Computed values

Ca₃PI₃ [I4₁32], (310) slab, outermost layer half a plane of Ca₂P₂I₂, subsurface Ca, from the bulk band edges
functional: r2SCAN+rVV10
electron affinity: 2.67 eV

CoW₂Cl₁₀ [Cc], (001) slab, outermost layer 5 Cl, subsurface CoW₂, from the bulk band edges
functional: DFT-HSE06
electron affinity: 5.91 eV

Mg₂CoH₅ (magnesium cobalt hydride) [P4/nmm], (201) slab, outermost layer 2 H (out of CoH₄), subsurface half a plane of Mg₂H₂, CoH₂ (out of CoH₄) and 2 Mg, from the bulk band edges
functional: DFT-HSE06
electron affinity: 2.64 eV

Cu4TiSe4 [I-42m], (101) surface, ending in half a plane of Cu over Se, Cu, Se and CuTi, from the bulk band edges
functional: DFT-r2SCAN
electron affinity: 3.45 eV

wurtz-stannite AgCd₂GaSe₄, (100) slab, outermost layer AgGaSe₂, subsurface Se, from the bulk band edges
functional: r2SCAN+rVV10
electron affinity: 4.82 eV

KLiBeF₄ [P6₃], (101̄0) slab, outermost layer F, subsurface 2 K, from the bulk band edges
functional: DFT-HSE06
electron affinity: -0.11 eV

KV(SO₄)₂ [C2/m], (100) slab, outermost layer O, subsurface O, from the bulk band edges
functional: DFT-HSE06
electron affinity: 5.14 eV

ordered Cs₀.₄Li₀.₆I [C2/m], (001) slab, outermost layer half a plane of I, subsurface I and Li, from the bulk band edges
functional: r2SCAN+rVV10
electron affinity: 2.50 eV

Ga2GeO5 [Pnnm], (110) surface, ending in 2 O over half a plane of Ga2Ge2O2 and O, from the bulk band edges
functional: DFT-HSE06
electron affinity: 5.75 eV

elpasolite Cs₂NaBiF₆ [Fm3̄m], (100) slab, outermost layer Cs₂F₂, subsurface NaBiF₄, from the bulk band edges
functional: DFT-HSE06
electron affinity: -0.27 eV

Ca₃Mg₂Cu₂Sb₄ [P3̄m1], (101̄1) slab, outermost layer Cu, subsurface Sb, Ca, Mg and Sb, from the bulk band edges
functional: r2SCAN+rVV10
electron affinity: 3.16 eV

Ti₃Sn₅S₁₂ [Pm], (001) slab, outermost layer S, subsurface Sn, from the bulk band edges
functional: DFT-HSE06
electron affinity: 4.64 eV

Sr₃CaRhO₆ [R3̄c], (101̄1) slab, outermost layer O, subsurface SrCa, from the bulk band edges
functional: DFT-HSE06
electron affinity: 2.13 eV

Ba₂Mn₂OSe₂F₂ [I4/mmm], (101) slab, outermost layer MnO, subsurface Ba, from the bulk band edges
functional: DFT-HSE06
electron affinity: 1.02 eV

ordered Mg₀.₅Cd₀.₅GeAs₂ [I4̄], (101) slab, outermost layer half a plane of As, subsurface Cd, from the bulk band edges
functional: DFT-HSE06
electron affinity: 3.77 eV

LiSrN [P4₂/mmc], (100) slab, outermost layer half a plane of Li₂N, subsurface Sr₂N, from the bulk band edges
functional: DFT-r2SCAN
electron affinity: 2.11 eV

CaTi₂F₁₀ [C2], (102̄) slab, outermost layer F, subsurface F and CaTi₂F₆, from the bulk band edges
functional: DFT-r2SCAN
electron affinity: 5.25 eV

Mn2TiO6 [P-31m], (0001) surface, ending in half a plane of Ti over 3 O, from the bulk band edges
functional: r2SCAN+U
electron affinity: 6.75 eV

NaZn(SO₄)F [C2/c], (110) slab, outermost layer O, subsurface NaSO, from the bulk band edges
functional: DFT-r2SCAN
electron affinity: 2.86 eV

ordered ZnSe₀.₅S₀.₅ [R3m], (011̄8) slab, outermost layer Zn₂SeS, subsurface Zn₂SeS, from the bulk band edges
functional: DFT-r2SCAN
electron affinity: 3.92 eV

BaLa₂CoS₅ [I4/mcm], (102) slab, outermost layer La, subsurface S, from the bulk band edges
functional: DFT-r2SCAN
electron affinity: 3.65 eV

La8Cu3O16 [P1], (01-1) surface, ending in O over La and O, from the bulk band edges
functional: DFT-r2SCAN
electron affinity: 3.71 eV

C10H4O4Pb [P-1], (001) surface, ending in Pb (out of PbO) over O (out of HO), H (out of HO), O (out of PbO) and C, from the bulk band edges
functional: r2SCAN+rVV10
electron affinity: 2.56 eV

Sr₂MgRhO₆ [I4/m], (110) slab, outermost layer Sr₂O₂, subsurface O, from the bulk band edges
functional: DFT-HSE06
electron affinity: 4.20 eV